At the HSE06 level, substitutional As on the N site (AsN) in tetragonal MoTaN (space group P4/nmm) (with 12.5% arsenic) shows a DOS near EF (about ±0.4 eV) of 0.198 states/eV per atom.